Task: estimate the r2SCAN+rVV10 result for NiIn<sub>2</sub>SnTe in P4/mmm, #123.
Answer: elastic constant C<sub>11</sub> 119 GPa, elastic constant C<sub>12</sub> 35.2 GPa, elastic constant C<sub>13</sub> 41.7 GPa, elastic constant C<sub>33</sub> 120 GPa, elastic constant C<sub>44</sub> 31.0 GPa and elastic constant C<sub>66</sub> 18.7 GPa

Task: estimate the r2SCAN result for Ce2Ir3Be in R-3m.
Answer: Ce spin moment magnitude (with SOC) 0.27 Bohr magnetons and net spin moment with SOC 0.61 μB per formula unit

Q: What does r2SCAN give for Pd6PtGa in P4/mmm?
A: The elastic constant C<sub>11</sub> is 219 GPa, the elastic constant C<sub>12</sub> is 177 GPa, the elastic constant C<sub>13</sub> is 177 GPa, the elastic constant C<sub>33</sub> is 226 GPa, the elastic constant C<sub>44</sub> is 77.0 GPa and the elastic constant C<sub>66</sub> is 78.8 GPa.

Task: estimate the r2SCAN result for TlFePuO<sub>6</sub> in P-31c, #163.
Answer: in-plane (ab) electron effective mass 4.6 m_e and effective electron mass in the c direction 12 m_e

Task: estimate the HSE06 result for CaCo2Mn4O12 in P1.
Answer: highest Mn on-site moment magnitude within atom-centered spheres 2.63 Bohr magnetons

Task: estimate the r2SCAN result for ScNi5Al4 in P4/mmm.
Answer: bare intraband plasma frequency ħω_p 5.94 eV, minimum unscreened plasma energy over polarizations 4.79 eV, energy of the lowest plasmon mode 17.09 eV, plasmonic figure of merit −ε′/ε″ at 633 nm 0.10, solar energy absorption of an opaque layer 40 % and VLT (10 nm film) 41 %

Q: What does r2SCAN give for CaPd(CO<sub>3</sub>)<sub>2</sub> in R-3, #148?
A: The maximum spin moment within an atomic sphere is 1.36 Bohr magnetons.

Task: estimate the r2SCAN shifted to the HSE06 gap result for Ga<sub>4</sub>SnS<sub>7</sub> in Pmn2<sub>1</sub>, #31.
Answer: threshold energy for direct absorption of 1 per micrometer 3.70 eV, computed excess of the optical onset over the energy gap 0.11 eV, threshold energy for direct absorption of 10 per micrometer 3.83 eV, direct optical absorption coefficient α at λ = 589 nm 0.00 per μm and ideal PCE at 0.5 μm absorber thickness (direct transitions only) 0.5 %

Task: estimate the r2SCAN+rVV10 result for C<sub>26</sub>H<sub>30</sub>Co<sub>2</sub>N<sub>16</sub>O<sub>6</sub> in P-1, #2.
Answer: VBM offset between the two spin channels 0.25 eV and width of the fully spin-polarized energy window above the CBM 0.00 eV

Q: What does r2SCAN give for Ti<sub>2</sub>VGe<sub>2</sub> in P4/mbm, #127?
A: The E<sub>f</sub> is -0.61 eV/atom.

Q: What does r2SCAN give for RhAu4Zn5 in P4/mmm?
A: The interband ε<sub>2</sub> at 3 eV is 7.7 and the interband ε<sub>2</sub> at 5 eV is 5.0.

Task: estimate the r2SCAN result for ordered Ti<sub>2</sub>In<sub>0.5</sub>Ga<sub>0.5</sub>C in P-6m2, #187 (remark: metallic, and in good metals electrons carry most of the heat).
Answer: bulk/shear modulus ratio 1.28, longitudinal wave speed c<sub>L</sub> 7.12 km/s, transverse elastic wave velocity v<sub>t</sub> 4.40 km/s, mean sound speed 4.86 km/s, Θ<sub>D</sub> 596 K and κ<sub>ph</sub>,min 1.5 W/(m K)

Task: estimate the r2SCAN result for Y<sub>2</sub>Pd<sub>2</sub>Sn in P4/mbm, #127.
Answer: volume 21.9 Å³ per atom

Q: What does r2SCAN give for Ca<sub>2</sub>MnIr<sub>4</sub>P<sub>3</sub> in P-4m2, #115?
A: The Ca 3d projected DOS at the Fermi level (states/eV per Ca atom) is 0.26, the Mn 3d projected DOS at the Fermi level (states/eV per Mn atom) is 0.24, the Ir 5d projected DOS at the Fermi level (states/eV per Ir atom) is 0.32 and the P 3p projected DOS at the Fermi level (states/eV per P atom) is 0.33.

Task: estimate the r2SCAN+rVV10 result for C22H22I8N4S4 in P-1.
Answer: average QTAIM charge of C 0.14 e, average QTAIM charge of H 0.14 e, average QTAIM charge of N -1.36 e, average QTAIM charge of S 0.17 e and average QTAIM charge of I -0.19 e

Task: estimate the r2SCAN result for Cu2HgSnS4 in Pmn21.
Answer: Fermi-level density of states g(E<sub>F</sub>) in the presence of SOC 0.002 per eV per atom